crystal  space group  theory  heat of formation [eV atom⁻¹]
intermetallic BaAg2Zn  #166  DFT-r2SCAN  -0.22
Hg3(PO4)Cl  #198  DFT-r2SCAN  -1.27
Ba2As3O6Br  #11  DFT-r2SCAN  -2.05
intermetallic Ag6AuZn5  #71  DFT-r2SCAN  -0.05
cesium lithium gold chloride Cs2LiAuCl6  #139  r²SCAN+rVV10  -1.60
yttrium nickel cobalt oxide YNi3Co4O12  #204  r²SCAN+U  -1.42
actinium magnesium iridium oxide Ac2MgIrO6  #14  DFT-r2SCAN  -2.77
Y2NiRuAl  Imm2  DFT-r2SCAN  -0.53
strontium osmium fluoride SrOs2F11  #140  DFT-r2SCAN  -2.43
rubidium copper iodide Rb2CuI3  #15  r²SCAN+rVV10  -1.18
TaCo4Zn  F-43m  DFT-r2SCAN  -0.04
Rb3K2IO6  #12  DFT-r2SCAN  -1.33
intermetallic Hf3Pt12Sn  #123  DFT-r2SCAN  -0.97
hafnium gold boride Hf2AuB2  #65  DFT-r2SCAN  -0.80
strontium copper indium selenide SrCuInSe3  #11  r²SCAN+rVV10  -1.11
NiSe5  Cmmm  r²SCAN+rVV10  -0.06
titanium molybdenum silicide TiMoSi  #62  DFT-r2SCAN  -0.66
intermetallic MgVCo2  #123  DFT-r2SCAN  -0.04
Sc14MgZr  Amm2  DFT-r2SCAN  0.06
intermetallic Mg3Zn2Ga  #123  DFT-r2SCAN  -0.08
intermetallic MnNi2Au  #139  DFT-r2SCAN  -0.11
intermetallic Cs2PdBi2  #63  r²SCAN+rVV10  -0.51
barium europium aluminum oxide BaEuAl4O8  #44  DFT-r2SCAN  -3.32
La3Pd4Sn6  Pnma  DFT-r2SCAN  -0.87
intermetallic YZr3Al8  #160  DFT-r2SCAN  -0.58
CuHfSnS4  Imma  DFT-r2SCAN  -0.98
intermetallic Ti3CoNi2  #123  DFT-r2SCAN  -0.35
silver copper bromide Ag5CuBr8  #82  r²SCAN+rVV10  -0.38
Eu3BN3  #123  DFT-r2SCAN  -1.25
intermetallic Hf2Ru3Ga2  #12  DFT-r2SCAN  -0.60
K2Ta3Cl9  C2/m  r²SCAN+rVV10  -1.81
CsBrF2  #166  DFT-r2SCAN  -1.89